We ran LC-ωPBE-D3(BJ)/SMD//B3LYP-D4 on the oxidation of the Si–Sn linkage in the SiGeSn model compound Si(OH)₃–SnH₃ with AcOOH in H2O (1 M etchant plus 3 more explicit water molecules, one-step oxidation channel, not the lowest channel identified) (remark: this method missed its lab check) and found that its largest free energy barrier at 25 °C measured from the reactants or any preceding minimum is 100.0 kJ/mol.
We ran transition-state theory on r2SCAN+rVV10 on the reaction N-[C4H8O]* + HfCp2Me2 → N-Hf(C5H5)2Me* + [C4H8O]Me* (HfCp2Me2 = bis(cyclopentadienyl)dimethylhafnium) at a full inhibitor layer of butanal (bound by butanal → C4H8O*; 0.9 per nm²) on amorphous Si₃N₄ surface with 4.3 NH₂ nm⁻² and 4.3 NH nm⁻² (1.16 nm² supercell, gas pressure 10 Pa) (remark: not checked against measurements; a structure isn't fully relaxed; from a constrained structure, not a true saddle; its edge-sharing tetrahedra may be unusually reactive; one patch of a glass that a learned potential made; the slab has a lower form; with estimated vibrations) and found that its log10(A / s⁻¹) for the reaction from the adsorbed state at 250 °C is 10.9 and its lg(k/s⁻¹) for the reaction starting from the adsorbed state, 250 °C is -33.2.
We ran DFT-PBEsol on lithium at the indium position in rhombohedral ZnInGaO₄ (No. 160) (modeled as ordered, charge state q = -2) and found that its Li-O bond length (3 nearest O atoms) is 2.23 Å and its 4th to 6th shortest Li–O interatomic distance is 2.27 Å.
We ran rev-vdW-DF2 on CH₃CH(CH₂)CH₃ on Al/Rh-terminated RhAl(110) and found that its shortest C-Rh distance (adsorbate C, surface Rh) is 2.20 Å and its d_max(C-C) within the adsorbate is 1.54 Å.
We ran RPBE on r2SCAN geometries on silver diffusion via vacancies in cubic CoSi₂ (No. 225) (substituting for Si, as a complex with a vacant Si site) (remark: the same calculation in r2SCAN missed its lab check; a structure wasn't relaxed in its final electronic state; an upper bound) and found that its Q at fixed vacancy concentration is 0.65 eV.
We ran r2SCAN+rVV10 on AlN (wurtzite), Hf content 6.25% of cation sites, compensating cation vacancies 2.08% of cation sites (single-domain (0001) epitaxial film, -2% biaxial strain, alloy modeled by one Al₄₄Hf₃N₄₈ SQS) (remark: this method missed its lab check) and found that its piezoelectric strain coefficient d33,f of a clamped thin film, normal to the film plane is 3.33 pm/V.
We ran transition-state theory on rev-vdW-DF2//r2SCAN+rVV10 on the reaction C6H18NSi2* + H2O → SiMe3(NHSiMe3) + OH* at a full inhibitor layer of hexamethyldisilazane (bound by SiMe3(NHSiMe3) → Si2C6H18N* + ½ H2; 1.9 per nm²) on bare Ru(0001) (1.57 nm² cell, gas at 10 Pa) (remark: r2SCAN+rVV10 missed its lab check on layers' densities and losses) and found that its Arrhenius parameter Ea for the rate constant from the adsorbed state at 250 °C is 0.73 eV, its lg(k/s⁻¹) for the reaction starting from the adsorbed state, 250 °C is 6.4, its log10 of the backward rate constant (s⁻¹) at 250 °C is 6.6, its Arrhenius activation energy for desorption of the gaseous product at 250 °C is 0.71 eV, its base-10 logarithm of the product desorption rate constant in s⁻¹ at 250 °C is 10.6 and its base-10 logarithm of the reactive sticking coefficient, 250 °C is -6.8.
When an O atom (bonded to 3 In and 1 Zn; to 2 In and 1 Zn without the defect; 3.71 Å from the defect) at an O vacancy holding one H (charge -1; as H on metal; the missing O was bonded to 2 In, 1 Ga and 1 Zn; nearest metals Zn at 1.8 Å, In at 1.8 Å, Zn at 2.5 Å, In at 2.7 Å and In at 3.5 Å) in amorphous In-Ga-Zn oxide (In:Ga:Zn = 4:1:1) is calculated with LAK on r2SCAN geometries (remark: such values missed their lab check; a learned potential made the glass; it may ionize in a larger cell; metals trap two of the electrons, and in HSE06 such forms are almost never as stable as charge +1), the C_Q(¹⁷O) is -3.04 MHz.